Relaxed structures from a DFT study of Co(CO)3(NO) adsorbed on Al/Co-terminated CoAl(110) precovered with 3.3 C2H5 per nm²

They can include metastable forms and reference structures, such as a clean host or a free molecule. Learned potentials proposed many of the starting structures, and made any amorphous part.

A slab (Al32C9Co33H15NO4, net moment 0.6 μB), relaxed in rev-vdW-DF2 with the first 32 atoms held:
94
Lattice="9.8332 0 0 -3.2777 9.2708 0 0 0 25" pbc="T T F"
Al 0 0 6
Co 2.458 0 6
Al 4.917 0 6
Co 7.375 0 6
Co -0.819 2.318 6
Al 1.639 2.318 6
Co 4.097 2.318 6
Al 6.555 2.318 6
Al -1.639 4.635 6
Co 0.819 4.635 6
Al 3.278 4.635 6
Co 5.736 4.635 6
Co -2.458 6.953 6
Al 0 6.953 6
Co 2.458 6.953 6
Al 4.917 6.953 6
Co 0.819 1.159 8.007
Al 3.278 1.159 8.007
Co 5.736 1.159 8.007
Al 8.194 1.159 8.007
Al 0 3.477 8.007
Co 2.458 3.477 8.007
Al 4.917 3.477 8.007
Co 7.375 3.477 8.007
Co -0.819 5.794 8.007
Al 1.639 5.794 8.007
Co 4.097 5.794 8.007
Al 6.555 5.794 8.007
Al -1.639 8.112 8.007
Co 0.819 8.112 8.007
Al 3.278 8.112 8.007
Co 5.736 8.112 8.007
Al 0.004 0.02 10.028
Co 2.482 0.005 9.993
Al 1.636 2.311 9.968
Co 4.102 2.288 9.976
Al 6.556 2.32 9.996
Co 9.002 2.318 9.982
Co 0.793 4.642 9.971
Al 3.261 4.619 10.002
Co 5.723 4.666 10.02
Al 8.168 4.661 10.037
Al -0.01 6.956 10.01
Co 2.47 6.961 10.022
Al 1.665 9.26 10.047
Al 4.908 6.966 10.067
Co 7.357 6.953 10.059
Co 4.122 9.261 10.052
Co 2.335 3.396 11.936
Al -0.091 3.514 11.931
Al 1.621 5.741 11.944
Co 5.766 1.235 11.997
Co 0.853 1.272 11.958
Al 4.82 3.466 11.961
Co 7.258 3.51 11.985
Co 0.821 8.034 12.024
Al -1.628 8.198 11.962
Al 3.335 1.158 12.059
Al 8.215 1.243 12.09
Co 3.952 5.639 12.124
Al 6.452 5.809 12.148
Al 3.289 8.109 12.15
Co -0.853 5.877 12.182
Co 5.845 8.295 12.191
C 2.065 2.036 13.642
C -0.409 7.369 13.647
C 7.028 2.131 13.658
H 6.86 3.273 13.714
H -0.801 5.107 13.723
H 1.044 1.539 13.777
C 3.545 5.343 13.832
H 0.63 7.856 13.788
H 5.974 1.754 13.854
H 1.844 3.092 13.913
N 6.094 8.331 13.914
Co 4.838 6.969 14.056
H -1.117 8.063 14.141
C -0.444 6.038 14.367
H 3.585 0.619 14.535
C 2.986 1.513 14.777
H 8.897 2.149 14.833
O 3.012 4.825 14.764
H 0.535 5.727 14.76
O -3.068 8.831 14.793
C 7.85 1.824 14.931
C 3.549 7.73 15.02
H 3.696 2.304 15.058
C 5.77 5.926 15.143
H 7.86 0.756 15.168
H -1.197 6.017 15.167
H 2.384 1.266 15.666
H 7.415 2.352 15.796
O 2.721 8.088 15.752
O 6.291 5.236 15.916

A slab (Al32C9Co33H15NO4, net moment 0.4 μB), relaxed in rev-vdW-DF2 with the first 32 atoms held:
94
Lattice="9.8332 0 0 -3.2777 9.2708 0 0 0 25" pbc="T T F"
Al 0 0 6
Co 2.458 0 6
Al 4.917 0 6
Co 7.375 0 6
Co -0.819 2.318 6
Al 1.639 2.318 6
Co 4.097 2.318 6
Al 6.555 2.318 6
Al -1.639 4.635 6
Co 0.819 4.635 6
Al 3.278 4.635 6
Co 5.736 4.635 6
Co -2.458 6.953 6
Al 0 6.953 6
Co 2.458 6.953 6
Al 4.917 6.953 6
Co 0.819 1.159 8.007
Al 3.278 1.159 8.007
Co 5.736 1.159 8.007
Al 8.194 1.159 8.007
Al 0 3.477 8.007
Co 2.458 3.477 8.007
Al 4.917 3.477 8.007
Co 7.375 3.477 8.007
Co -0.819 5.794 8.007
Al 1.639 5.794 8.007
Co 4.097 5.794 8.007
Al 6.555 5.794 8.007
Al -1.639 8.112 8.007
Co 0.819 8.112 8.007
Al 3.278 8.112 8.007
Co 5.736 8.112 8.007
Co 2.453 0.001 10.036
Co -0.811 2.306 10.01
Al 1.649 2.336 10.015
Co 4.095 2.334 9.998
Al 6.567 2.325 9.978
Co 0.832 4.636 10.03
Co 5.748 4.639 9.989
Al 8.195 4.616 10.011
Al 3.276 4.664 10.034
Co 7.359 6.938 9.997
Al -0.017 6.969 10.042
Co 2.428 6.969 10.021
Al 4.903 6.954 9.983
Al 6.54 9.25 10.015
Co 4.089 9.267 9.988
Al 4.897 0.006 10.064
Co 0.822 1.212 11.927
Co -0.87 5.766 11.907
Al 8.261 1.09 12.046
Al 3.502 1.216 12.025
Co 5.876 1.357 12.001
Co 7.288 3.454 11.996
Al 4.858 3.573 12.004
Co 4.107 5.936 11.97
Co 5.58 8.039 11.983
Al 3.139 8.234 12.023
Al -0.057 3.473 12.106
Co 2.449 3.569 12.114
Al 6.553 5.745 12.101
Al 1.66 5.816 12.08
Al -1.825 8.068 12.055
Co 0.673 7.958 12.208
N 2.115 0.824 13.19
O -0.905 8.639 13.527
C 6.947 2.067 13.645
H 7.374 3.182 13.651
C 5.325 6.658 13.67
H 5.319 7.791 13.821
C 2.706 3.649 13.904
H 4.262 6.372 13.904
C 0.959 6.787 13.949
H 7.868 1.533 14.016
Co 1.24 2.181 14.149
H 1.495 5.817 14.096
H -0.086 6.533 14.217
H 7.267 6.344 14.7
H 5.15 2.695 14.764
C 6.202 6.08 14.809
H 2.626 7.91 14.832
C 6.044 2.073 14.897
C 0.053 3.265 14.854
O 3.207 4.146 14.863
H 6.131 4.984 14.861
C 1.556 7.711 15.015
H 1.026 8.671 15.043
H 5.707 1.055 15.127
O -0.672 3.916 15.489
C 1.759 1.556 15.703
H 6.596 2.455 15.774
H 5.863 6.478 15.779
H 1.471 7.246 16.013
O 2.081 1.108 16.715

A slab (Al32C9Co33H15NO4, net moment 1.5 μB), relaxed in rev-vdW-DF2 with the first 32 atoms held:
94
Lattice="9.8332 0 0 -3.2777 9.2708 0 0 0 25" pbc="T T F"
Al 0 0 6
Co 2.458 0 6
Al 4.917 0 6
Co 7.375 0 6
Co -0.819 2.318 6
Al 1.639 2.318 6
Co 4.097 2.318 6
Al 6.555 2.318 6
Al -1.639 4.635 6
Co 0.819 4.635 6
Al 3.278 4.635 6
Co 5.736 4.635 6
Co -2.458 6.953 6
Al 0 6.953 6
Co 2.458 6.953 6
Al 4.917 6.953 6
Co 0.819 1.159 8.007
Al 3.278 1.159 8.007
Co 5.736 1.159 8.007
Al 8.194 1.159 8.007
Al 0 3.477 8.007
Co 2.458 3.477 8.007
Al 4.917 3.477 8.007
Co 7.375 3.477 8.007
Co -0.819 5.794 8.007
Al 1.639 5.794 8.007
Co 4.097 5.794 8.007
Al 6.555 5.794 8.007
Al -1.639 8.112 8.007
Co 0.819 8.112 8.007
Al 3.278 8.112 8.007
Co 5.736 8.112 8.007
Al 0.008 0.02 10.017
Co 2.494 0.011 9.98
Co -0.825 2.344 9.973
Al 1.639 2.32 9.973
Co 4.102 2.295 9.988
Al 6.552 2.319 9.989
Co 0.794 4.639 9.991
Al 3.257 4.618 10.009
Co 5.713 4.661 10.005
Co 2.47 6.945 10.045
Al -0.006 6.95 10.014
Co 7.354 6.954 10.046
Al 1.659 9.255 10.047
Co 4.102 9.253 10.031
Al 8.164 4.66 10.065
Al 4.907 6.959 10.059
Co 0.85 1.284 11.948
Co 2.357 3.395 11.949
Al -1.623 8.222 11.945
Co 5.813 1.201 12.011
Al 8.256 1.193 11.98
Co 7.26 3.37 12.017
Al -0.123 3.535 12.017
Al 4.864 3.467 11.97
Al 1.613 5.723 11.995
Co 0.766 8.072 12.027
Al 3.333 1.137 12.073
Co 3.975 5.643 12.125
Al 6.477 5.762 12.098
Al 3.299 8.111 12.146
Co -0.825 5.908 12.184
Co 5.869 8.256 12.181
C 2.073 1.975 13.636
H 5.823 1.488 13.692
C 6.314 2.573 13.696
C 0.533 6.701 13.659
H 1.004 1.596 13.765
C 3.689 5.265 13.835
H 0.78 7.828 13.781
H 1.963 3.068 13.861
H -1.561 5.871 13.882
N 6.039 8.398 13.912
H 5.47 3.163 14.125
H 1.4 6.205 14.137
Co 4.839 6.998 14.065
C -0.709 6.368 14.477
H 8.125 1.733 14.646
H 3.051 0.303 14.728
C 2.861 1.383 14.831
O 3.259 4.677 14.78
O 6.626 8.998 14.784
C 7.318 2.448 14.868
H -1.174 7.26 14.923
H 3.831 1.883 14.961
C 3.581 7.83 15.005
H 7.785 3.419 15.08
H -0.497 5.629 15.264
C 5.788 6.079 15.252
H 2.289 1.526 15.762
H 6.81 2.107 15.787
O 2.852 8.336 15.753
O 6.33 5.532 16.116

A slab (Al32C9Co33H15NO4, net moment 0.9 μB), relaxed in rev-vdW-DF2 with the first 32 atoms held:
94
Lattice="9.8332 0 0 -3.2777 9.2708 0 0 0 25" pbc="T T F"
Al 0 0 6
Co 2.458 0 6
Al 4.917 0 6
Co 7.375 0 6
Co -0.819 2.318 6
Al 1.639 2.318 6
Co 4.097 2.318 6
Al 6.555 2.318 6
Al -1.639 4.635 6
Co 0.819 4.635 6
Al 3.278 4.635 6
Co 5.736 4.635 6
Co -2.458 6.953 6
Al 0 6.953 6
Co 2.458 6.953 6
Al 4.917 6.953 6
Co 0.819 1.159 8.007
Al 3.278 1.159 8.007
Co 5.736 1.159 8.007
Al 8.194 1.159 8.007
Al 0 3.477 8.007
Co 2.458 3.477 8.007
Al 4.917 3.477 8.007
Co 7.375 3.477 8.007
Co -0.819 5.794 8.007
Al 1.639 5.794 8.007
Co 4.097 5.794 8.007
Al 6.555 5.794 8.007
Al -1.639 8.112 8.007
Co 0.819 8.112 8.007
Al 3.278 8.112 8.007
Co 5.736 8.112 8.007
Co 7.347 0.017 10.006
Al 1.637 2.334 10.001
Co 4.09 2.319 10.033
Al 6.546 2.319 10.017
Co 8.998 2.321 10.004
Al -1.634 4.632 10.041
Co 0.828 4.633 10.028
Co 5.752 4.643 9.994
Al 3.282 4.651 10.011
Co -2.448 6.951 10.008
Al -0.006 6.954 9.99
Co 2.464 6.962 9.972
Al 4.913 6.954 9.963
Al 6.539 9.255 10.035
Al 4.894 0.005 10.053
Co -0.835 9.263 10.058
Co 0.787 1.282 11.93
Al 3.308 1.137 12.04
Al 8.257 1.094 12.022
Co 7.251 3.447 12.034
Al 4.849 3.579 11.977
Al 1.724 5.79 12.004
Co -0.817 5.899 11.99
Co 4.114 5.918 11.958
Co 0.747 7.947 12.005
Co 5.555 7.981 11.959
Al 3.172 8.16 12.006
Al -0.075 3.52 12.08
Co 2.466 3.538 12.092
Al 6.616 5.784 12.051
Co 5.772 1.25 12.198
Al -1.815 8.117 12.173
N 1.922 0.851 13.334
C 7.067 2.07 13.645
H 5.018 1.014 13.696
H 4.404 6.022 13.715
H -0.479 6.153 13.74
C 0.588 6.608 13.651
C 5.315 6.742 13.659
H 7.226 3.21 13.79
C 2.765 3.609 13.883
H 1.223 5.723 13.925
O -1.619 8.806 13.852
H 6.124 6.064 14.05
H 7.963 1.604 14.112
Co 1.145 2.383 14.116
C 5.824 1.61 14.362
H 4.188 8.328 14.682
H 5.228 2.425 14.793
C -0.004 3.524 14.795
O 3.378 4.026 14.818
C 5.093 7.721 14.835
H 0.288 8.466 14.814
C 0.788 7.497 14.899
H 5.953 8.4 14.93
H 6.032 0.845 15.124
H 1.868 7.643 15.057
O -0.733 4.154 15.45
C 1.516 1.757 15.714
H 0.383 6.994 15.794
H 4.975 7.169 15.784
O 1.735 1.327 16.761

A slab (Al32C9Co33H15NO4), relaxed in rev-vdW-DF2 with the first 32 atoms held:
94
Lattice="9.8332 0 0 -3.2777 9.2708 0 0 0 25" pbc="T T F"
Al 0 0 6
Co 2.458 0 6
Al 4.917 0 6
Co 7.375 0 6
Co -0.819 2.318 6
Al 1.639 2.318 6
Co 4.097 2.318 6
Al 6.555 2.318 6
Al -1.639 4.635 6
Co 0.819 4.635 6
Al 3.278 4.635 6
Co 5.736 4.635 6
Co -2.458 6.953 6
Al 0 6.953 6
Co 2.458 6.953 6
Al 4.917 6.953 6
Co 0.819 1.159 8.007
Al 3.278 1.159 8.007
Co 5.736 1.159 8.007
Al 8.194 1.159 8.007
Al 0 3.477 8.007
Co 2.458 3.477 8.007
Al 4.917 3.477 8.007
Co 7.375 3.477 8.007
Co -0.819 5.794 8.007
Al 1.639 5.794 8.007
Co 4.097 5.794 8.007
Al 6.555 5.794 8.007
Al -1.639 8.112 8.007
Co 0.819 8.112 8.007
Al 3.278 8.112 8.007
Co 5.736 8.112 8.007
Co 7.346 0.018 10.006
Al 1.637 2.334 10.002
Co 4.087 2.317 10.036
Al 6.545 2.32 10.017
Co 8.997 2.322 10.004
Al -1.635 4.633 10.041
Co 0.828 4.633 10.028
Co 5.751 4.643 9.995
Al 3.281 4.651 10.012
Co -2.447 6.953 10.01
Al -0.005 6.952 9.985
Co 2.468 6.961 9.968
Al 4.914 6.955 9.964
Al 6.54 9.255 10.037
Al 4.893 0.005 10.052
Co -0.836 9.263 10.057
Co 0.783 1.288 11.932
Al 8.254 1.097 12.02
Co 7.248 3.45 12.034
Al 4.845 3.579 11.977
Al 1.723 5.794 12.005
Co -0.816 5.905 11.989
Co 4.114 5.919 11.959
Co 0.741 7.946 11.985
Co 5.554 7.983 11.959
Al 3.168 8.159 12.004
Al 3.302 1.123 12.05
Al -0.077 3.525 12.081
Co 2.464 3.538 12.093
Al 6.615 5.787 12.052
Co 5.77 1.251 12.201
Al -1.805 8.122 12.185
N 1.904 0.855 13.345
C 7.064 2.071 13.644
C 0.576 6.626 13.645
H 5.015 1.009 13.692
H 4.403 6.018 13.712
H -0.483 6.149 13.736
C 5.309 6.744 13.66
H 7.221 3.211 13.789
C 2.765 3.607 13.883
H 1.225 5.749 13.918
O -1.67 8.821 13.869
H 7.961 1.605 14.11
Co 1.137 2.396 14.117
H 6.122 6.073 14.054
C 5.823 1.608 14.359
H 4.161 8.317 14.676
H 5.225 2.422 14.79
C -0.013 3.538 14.793
O 3.386 4.018 14.816
C 5.074 7.723 14.833
H 0.216 8.454 14.831
C 0.756 7.506 14.902
H 5.924 8.414 14.928
H 1.831 7.695 15.048
H 6.03 0.842 15.121
O -0.746 4.163 15.447
C 1.5 1.771 15.717
H 0.386 6.976 15.797
H 4.96 7.172 15.783
O 1.714 1.341 16.765

A slab (Al32C6Co32H15), relaxed in rev-vdW-DF2 with the first 32 atoms held:
85
Lattice="9.8332 0 0 -3.2777 9.2708 0 0 0 25" pbc="T T F"
Al 0 0 6
Co 2.458 0 6
Al 4.917 0 6
Co 7.375 0 6
Co -0.819 2.318 6
Al 1.639 2.318 6
Co 4.097 2.318 6
Al 6.555 2.318 6
Al -1.639 4.635 6
Co 0.819 4.635 6
Al 3.278 4.635 6
Co 5.736 4.635 6
Co -2.458 6.953 6
Al 0 6.953 6
Co 2.458 6.953 6
Al 4.917 6.953 6
Co 0.819 1.159 8.007
Al 3.278 1.159 8.007
Co 5.736 1.159 8.007
Al 8.194 1.159 8.007
Al 0 3.477 8.007
Co 2.458 3.477 8.007
Al 4.917 3.477 8.007
Co 7.375 3.477 8.007
Co -0.819 5.794 8.007
Al 1.639 5.794 8.007
Co 4.097 5.794 8.007
Al 6.555 5.794 8.007
Al -1.639 8.112 8.007
Co 0.819 8.112 8.007
Al 3.278 8.112 8.007
Co 5.736 8.112 8.007
Co 2.464 0.002 9.995
Co 7.369 0 9.995
Al 1.634 2.321 9.991
Co 4.098 2.312 9.995
Al 6.548 2.322 10.006
Co 8.997 2.325 10.002
Co 0.807 4.649 10.002
Al 3.277 4.644 10.029
Co 5.749 4.639 10.01
Co 7.375 6.939 10.01
Al -0.007 6.959 10.006
Co 2.456 6.958 9.995
Al 4.914 6.955 10.005
Al 6.547 9.268 10.029
Al 4.897 0.014 10.07
Al -1.637 4.634 10.063
Co 0.834 1.238 11.936
Co 2.389 3.437 11.936
Al 8.243 1.105 12.049
Co 7.265 3.439 12.029
Al 4.795 3.557 12.031
Al 1.706 5.766 12.05
Co -0.821 5.91 12.028
Co 4.103 5.921 12.011
Co 5.618 8.065 12.011
Al -1.756 8.2 12.031
Al 3.134 8.214 12.035
Al 3.308 1.138 12.119
Co 5.812 1.339 12.051
Al -0.049 3.511 12.097
Al 6.579 5.778 12.103
Co 0.675 7.981 12.051
C 6.844 2.052 13.717
H 7.306 3.141 13.725
H -0.527 5.973 13.725
C 5.335 6.658 13.68
C 0.347 6.769 13.716
H 4.258 6.333 13.852
H 5.277 7.78 13.854
H 7.723 1.481 14.11
H 1.178 6.127 14.108
H 4.997 2.731 14.723
H -0.9 8.288 14.724
H 6.186 4.981 14.84
C 5.864 2.079 14.912
C 6.154 6.08 14.859
H 7.194 6.44 14.852
C 0 7.684 14.912
H 5.471 1.071 15.103
H 0.823 8.387 15.103
H 6.367 2.429 15.831
H 5.703 6.384 15.819
H -0.165 7.093 15.831
